At the r2SCAN meta-GGA level, the 197Au nuclear gamma resonance (NGR) spectrum of V5Au [Cmmm] shows a quadrupole splitting (QS) at the Au site of 3.05 mm/s, a principal component of the electric field gradient at the gold site of 28.0 ×10²¹ V/m² and a ηQ(Au) of 0.41. According to r2SCAN meta-GGA, the 193Ir nuclear gamma resonance (NGR) spectrum of Mg2IrGe2 [P4/mbm] has a quadrupole splitting (QS) at the Ir site of 4.57 mm/s, a principal component of the electric field gradient at the iridium site of 29.6 ×10²¹ V/m² and a ηQ(Ir) of 0.00. At the r2SCAN meta-GGA level, the 193Ir nuclear gamma resonance (NGR) spectrum of Y3IrPt2In2Sn [Amm2] shows a quadrupole splitting (QS) at the Ir site of 2.77 mm/s, a principal component of the electric field gradient at the iridium site of 17.9 ×10²¹ V/m² and a ηQ(Ir) of 0.03. At the r2SCAN+rVV10 level, the 193Ir Mössbauer spectrum of La6Ir2Se3S [C2/m] shows a quadrupole splitting (QS) at the Ir site of -1.84 mm/s, a principal component of the electric field gradient at the iridium site of -11.4 ×10²¹ V/m² and a ηQ(Ir) of 0.56. According to r2SCAN meta-GGA, the 193Ir Mössbauer spectrum of Ca2Ir2Al [Immm] has a quadrupole splitting (QS) at the Ir site of -5.39 mm/s, a principal component of the electric field gradient at the iridium site of -34.5 ×10²¹ V/m² and a ηQ(Ir) of 0.27. According to r2SCAN meta-GGA, the 197Au Mössbauer spectrum of CaAu2In [P63/mmc] has a quadrupole splitting (QS) at the Au site of -0.27 mm/s, a principal component of the electric field gradient at the gold site of -2.52 ×10²¹ V/m² and a ηQ(Au) of 0.00. At the r2SCAN+rVV10 level, the 197Au nuclear gamma resonance (NGR) spectrum of AuAlTe [C2/m] shows a quadrupole splitting (QS) at the Au site of 4.49 mm/s, a principal component of the electric field gradient at the gold site of 42.3 ×10²¹ V/m² and a ηQ(Au) of 0.10. According to r2SCAN meta-GGA, the 193Ir nuclear gamma resonance (NGR) spectrum of IrSbAs [P21/c] has a quadrupole splitting (QS) at the Ir site of 3.10 mm/s, a principal component of the electric field gradient at the iridium site of 19.5 ×10²¹ V/m² and a ηQ(Ir) of 0.42. According to r2SCAN meta-GGA, the 193Ir Mössbauer spectrum of RhIrZn2 [Cm] has a quadrupole splitting (QS) at the Ir site of -0.71 mm/s, a principal component of the electric field gradient at the iridium site of -4.35 ×10²¹ V/m² and a ηQ(Ir) of 0.63. At the r2SCAN meta-GGA level, the 193Ir nuclear gamma resonance (NGR) spectrum of SrIrO3 [C2/c] shows a quadrupole splitting (QS) at the Ir site of 4.02 mm/s, a principal component of the electric field gradient at the iridium site of 25.5 ×10²¹ V/m² and a ηQ(Ir) of 0.39. At the r2SCAN+rVV10 level, the 197Au nuclear gamma resonance (NGR) spectrum of BaPtAuBi2 [P21/m] shows a quadrupole splitting (QS) at the Au site of -0.34 mm/s, a principal component of the electric field gradient at the gold site of -3.06 ×10²¹ V/m² and a ηQ(Au) of 0.58. At the r2SCAN meta-GGA level, the 193Ir nuclear gamma resonance (NGR) spectrum of Ba4IrAu [I4/mcm] shows a quadrupole splitting (QS) at the Ir site of -2.47 mm/s, a principal component of the electric field gradient at the iridium site of -14.8 ×10²¹ V/m² and a ηQ(Ir) of 0.73. At the r2SCAN meta-GGA level, the 197Au nuclear gamma resonance (NGR) spectrum of SrAuO2 [Pmma] shows a quadrupole splitting (QS) at the Au site of 3.50 mm/s, a principal component of the electric field gradient at the gold site of 30.3 ×10²¹ V/m² and a ηQ(Au) of 0.76. According to r2SCAN meta-GGA, the 193Ir Mössbauer spectrum of RhIrPt6 [P4/mmm] has a quadrupole splitting (QS) at the Ir site of 0.23 mm/s, a principal component of the electric field gradient at the iridium site of 1.52 ×10²¹ V/m² and a ηQ(Ir) of 0.00. According to r2SCAN meta-GGA, the 197Au nuclear gamma resonance (NGR) spectrum of Y2AuAl6Si4 [R-3m] has a quadrupole splitting (QS) at the Au site of 0.83 mm/s, a principal component of the electric field gradient at the gold site of 7.85 ×10²¹ V/m² and a ηQ(Au) of 0.00. According to r2SCAN meta-GGA, the 193Ir Mössbauer spectrum of Ir2S3 [R-3c] has a quadrupole splitting (QS) at the Ir site of 0.54 mm/s, a principal component of the electric field gradient at the iridium site of 3.48 ×10²¹ V/m² and a ηQ(Ir) of 0.00.